{"compound": "an extra Mo atom in amorphous SiBCN with 8% H", "system": "charge +1, mean over cells", "method": "DFT-r2SCAN", "remark": "the glass is a bond-switching model; an electronic state is unsure", "Bader net charge q_B of Mo at the top of the migration barrier [e]": 1.09, "N↑ − N↓ at the saddle point of migration [μB]": 2.3, "d_NN(Mo) at the migration transition state [Å]": 1.92, "elastic strain energy of the glass network at the migration transition state [eV]": 2.26}